According to r²SCAN, fluorine substituting for oxygen in amorphous Ga2O3 (charge -1, as a fluoride ion, with two electrons trapped near it, with F bonded to Ga at 1.80 Å, Ga at 2.12 Å) (remark: a learned potential made the glass; the ion has left its site, so it's more like an interstitial near a neutral vacancy) has a maximum harmonic wavenumber ν̃_max of the defect atoms, host held fixed of 559 cm^-1 and a Bader charge q_Bader of that F of -0.78 e.
According to r²SCAN, substitutional Cl at the O site in a-InGaZnO with In:Ga:Zn = 2:1:2 (charge -1, as a chloride ion, with two electrons trapped near it, with Cl bonded to Zn at 2.35 Å, In at 2.65 Å, In at 2.97 Å) (remark: a learned potential made the glass; in a larger cell the conduction band may take its electrons) has a maximum harmonic wavenumber ν̃_max of the defect atoms, host held fixed of 241 cm^-1 and a Bader charge q_Bader of that Cl of -0.69 e.